| compound | symmetry | case | functional | remark | result |
|---|---|---|---|---|---|
| wurtzite AlN | P63mc | Na on Al's site, charge +2, spin 1, about C3v symmetry, nucleus: N with 4 Al at 1.86 to 1.90 Å, 2.86 Å from the atom with the most spin, mean of 6 alike | r2SCAN on HSE06 geometries | the ground state is unsure; may be spin-contaminated; in a test radical the isotropic part was over 25% off the all-electron value | ¹⁴N isotropic hyperfine coupling constant 2.33 MHz; ¹⁴N anisotropic hyperfine constant b (A∥ = a + 2b) 1.69 MHz |
| amorphous ternary oxide containing indium and zinc in a mole ratio of 1 to 5 | - | Zn atom (bonded to 4 O; 3.28 Å from the defect) at an O vacancy (charge +2; the missing O was bonded to 4 Zn; nearest metals Zn at 2.0 Å, Zn at 2.1 Å, Zn at 2.3 Å, Zn at 2.5 Å and Zn at 3.3 Å) | LAK on r2SCAN geometries | such values missed their lab check; a learned potential made the glass; includes a lasting rearrangement of the glass; the sign means little, as η is near 1 | C_Q (e²qQ/h) of ⁶⁷Zn 13.0 MHz |
| orthorhombic Sb2Se3 | Pnma | Pd interstitial, in the growth that favours it most, with chemical potentials relative to the elements of -0.7 eV for Pd | r2SCAN+rVV10 with HSE06 band edges | a lower state may be missing; not checked against measurements | charge-state -2 formation energy (EF at the VB maximum) 3.02 eV; midgap formation energy 1.11 eV |
| solid Sc(C11H20NO2)3 (C11H20NO2 has SMILES COCCN=C(C)C=C([O-])C(C)(C)C) | - | molecular crystal, space group P-1, 2 formula units per primitive cell, hypothetical packing copied from the Er analogue | PBE0-D4//rev-vdW-DF2 | the same calculation in rev-vdW-DF2 missed its lab check on differences between like compounds | electronic sublimation energy (no vibrational corrections) 142.0 kJ/mol; enthalpy of sublimation at 298 K, estimated as the static sublimation energy minus 2RT 137.0 kJ/mol; van der Waals (D4) contribution to the static-lattice sublimation energy 189.7 kJ/mol |
| TaBr5 adsorbed on a silicon-terminated TaSi2(10-12) slab precovered with 6.5 iodine atoms per nm² | - | 1.53 nm² cell | rev-vdW-DF2 | the surface itself rearranges; an adsorbed state may be short-lived; the search may have missed a lower arrangement of the layer | r_max(Ta–Br), adsorbate-internal bonds 2.50 Å |
| amorphous Ga-Zn oxide (Ga:Zn = 5:1) | - | Ga atom (bonded to 5 O at 1.86 to 2.00 Å), defect-free, quenched sample 4 | HSE06 on r2SCAN geometries | such values missed their lab check; a learned potential made the glass | ⁷¹Ga quadrupolar coupling constant C_Q -15.2 MHz |
| amorphous Ga2O3 | - | O atom (bonded to 3 Ga; 2.81 Å from the defect) at interstitial H (charge -1; as H on metal; nearest metals Ga at 1.6 Å, Ga at 2.0 Å, Ga at 2.7 Å, Ga at 2.9 Å and Ga at 2.9 Å) | HSE06 on r2SCAN geometries | such values missed their lab check; a learned potential made the glass; usually not the lowest form at this charge | ¹⁷O quadrupolar coupling constant C_Q 6.46 MHz |
| hydroxylated m-HfO2(-111) slab carrying 2.3 terminal OH, 2.3 bridging OH and 2.3 H2O per square nanometre | - | reaction O-H* + Si2Cl6 → O-Si(SiCl3)Cl2* + HCl (first ligand exchange; SiCl3 = trichlorosilyl), 1.31 nm² cell | HSE06-D3(BJ)//r2SCAN+rVV10 | - | calculated gap between the highest occupied and lowest unoccupied levels of the unreacted thin slab (surface states included) 5.84 eV; pre-reaction HOMO level of the slab relative to E_vac -7.30 eV; E_LUMO of the slab vs. vacuum (before the step) -1.46 eV |
| Ir(Me-amd)(CO)2 adsorbed on Ir(111) precovered with 1.9 Me-amd per nm² | - | 1.61 nm² cell, Me-amd: N,N'-dimethylacetamidinate | rev-vdW-DF2 | this method missed its lab check on clean surfaces | E_ads (negative if bound) -3.11 eV; ΔΔE_ads vs. clean surface (positive = weaker binding) 0.27 eV |
| tungsten diffusion along the Σ9 (114)[1-10] symmetric tilt grain boundary in bcc Mo | - | - | PBEsol | the same calculation in r2SCAN missed its lab check | relative energy of substitutional W, referenced to the most stable W state there 0.00 eV; energy difference between the substitutional W–vacancy pair on Mo sites and the most stable state of W there 1.63 eV; excess energy of interstitial or interstitialcy W over the most favorable W state there 1.56 eV |
| O2Ti | P4_2/mnm | rutile-type structure, in tension along [001], other stresses relaxed | RPBE | past the first instability in r2SCAN | true tensile stress σ at ε = 1% 3.42 GPa; true tensile stress σ at ε = 2.5% 8.10 GPa; true tensile stress σ at ε = 5% 14.8 GPa; true tensile stress σ at ε = 7.5% 20.3 GPa; true tensile stress σ at ε = 10% 24.7 GPa; true tensile stress σ at ε = 12.5% 28.5 GPa |
| mono-H-terminated Ge(111), one H per top-layer Ge | - | etch step (*Ge)2GeI2 + I(g) → (*Ge)GeI3 + *Ge• (I• breaking the Ge-Ge back bond; once the site has reacted with 1 HI), 1.25 nm² cell | r2SCAN+rVV10 | its electronic state is in doubt | length of the Ge–I bond formed in the reaction, in the product geometry 2.58 Å |
| gas-phase reaction SiHCl2OH + H2O → SiHCl(OH)2 + HCl | - | - | ωB97X-D3(BJ) | - | ΔS‡(298 K, 1 bar) relative to separated reactants on the singlet surface -161.6 J/(mol K); ΔZPE‡ (singlet, relative to separated reactants) 8.3 kJ/mol |
| perovskite cell of 8 SrZrO3 units with 6 of its zirconium atoms replaced by hafnium | - | one quasi-random cell, stress-free, space group P21/m | HSE06 on r2SCAN+rVV10 geometries | not checked against measurements | calculated E_gap 5.67 eV |
| 3C-SiC | F-43m | Au on Si's site, 3C polytype, charge 0, spin 3/2, about Td symmetry, nucleus: Si with 4 C at 1.88 to 1.89 Å, 5.34 Å from the atom with the most spin, mean of 12 alike | PBEsol on HSE06 geometries | the isotropic part lacks core polarization | A_iso(²⁹Si) 0.74 MHz; b(²⁹Si) (A∥ = a + 2b) -0.10 MHz |
| rutile GeO2 | P42/mnm | Pd on Ge's site | DD-RSH-CAM | - | emission linewidth at 300 K for hole capture by the -1 charge state 0.75 eV |
| missing oxygen atom in amorphous Ga-Zn oxide with an Ga-to-Zn atomic ratio of 1:1 | - | mean over sites | HISS | a learned potential made the glass; not checked against measurements | (+2/0) level's depth below the conduction band minimum 0.66 eV |
| self-trapped holes (a peroxide at charge +2) in amorphous In-Ga-Zn oxide (In:Ga:Zn = 4:2:3) | - | Fermi level at the conduction band minimum, against the perfect film | HSE06 (relaxed in HSE06) | a learned potential made the glass; not checked against measurements, and a related check on crystals missed | standard deviation over sites of the formation energy at the VBM, charge +2 0.33 eV |
| hfac adsorbed on Al/Cu-terminated η2-CuAl(001) (axes b < c < a) | - | hfac: hexafluoroacetylacetonate | rev-vdW-DF2 | some starts fell apart, so it may be short-lived | q_ads (Bader) -2.42 e; ΔWF on adsorption, 1.48 nm² per adsorbate 0.93 eV; highest harmonic vibrational frequency of the adsorbate 3101 cm⁻¹ |
| non-crystalline In–Ga–Zn oxide with [In]:[Ga]:[Zn] = 3:1:1 | - | O atom (bonded to 4 In; 3.64 Å from the defect) at an O vacancy holding one H (charge +1; as H on metal; the missing O was bonded to 4 In; nearest metals In at 2.1 Å, In at 2.3 Å, In at 2.3 Å, In at 2.5 Å and In at 3.1 Å) | HSE06 on r2SCAN geometries | such values missed their lab check; a learned potential made the glass | ¹⁷O quadrupolar coupling constant C_Q -1.73 MHz |
| hexagonal La2O3 | P-3m1 | C on O's site, net spin 1 μB at charge +5 and 0 μB at charge +4, in a metastable form at charge +5 | DD-r2SCAN | it has rearranged away from the named sites; one charge is never the lowest (negative U); an unsure charge correction; the host itself traps this carrier about as well | (+5/+4) level relative to the valence band maximum 1.04 eV; (+5/+4) level's depth below the conduction band minimum 4.99 eV |
| Ag | Fm-3m | free-standing 1.19 nm thick (111) film, 5 atomic layers, with 6.9 H atoms/nm² adsorbed in an ordered layer on the top face | r2SCAN | the adsorbed layer is unstable against desorbing as molecules | z(H) − z(highest film atom) 0.82 Å; minimum distance between adsorbed H and its nearest Ag neighbor 1.88 Å |
| bare Ta(110) slab | - | surface Ta atom (bonded to 10 Ta, and to 2 C of the adsorbate; 0.1 Å above the adsorbate-free surface's top heavy atom; one of 2 alike) beside intact adsorbed pyridine, coverage 0.81 per nm² | PBEsol ΔSCF on r2SCAN+rVV10 geometries | its lab check passed, but had no case like this | Ta 4f7/2 binding energy (referenced to the Fermi level, calibrated to one measured line) 22.04 eV; ΔEB(Ta 4f7/2) relative to the substrate line 0.47 eV |
| gaseous PdF(hfac)⁺ | - | doublet, cation of: fluoro(hexafluoroacetylacetonato)palladium | ωB97M-V//ωB97X-D3(BJ) | - | E_elec(S = 3/2) − E_elec(S = 1/2) 0.40 eV |